Compound, System, Functional, Remark, Binding energy Eb of the tungsten 4f7/2 level with respect to the Fermi energy after calibration to one experimental line [eV], W 4f7/2 core-level shift with respect to the substrate line [eV]
clean W(110) surface, "surface W atom (bonded to H and 10 W, and to C and Si of the adsorbate; 0.1 Å above the adsorbate-free surface's top heavy atom; one of 2 alike) beside the adsorbed product of the step SiMe3(NMe2) → SiMe3* + NMe2*, coverage 0.88 per nm²", RPBE ΔSCF on r2SCAN+rVV10 geometries, "its lab check passed, but had no case like this; the product may have lower forms", 31.32, -0.07